Simulation summary

At the PBEsol level, TiMo5Pt2 [P-4m2] shows a volume of 15.3 Å³ per atom. According to PBEsol+U, wurtzite ZnO [P63mc] has a theoretical smallest direct gap of 1.222 eV. Experimentally, it has a band gap of 3.3 eV (hexagonal).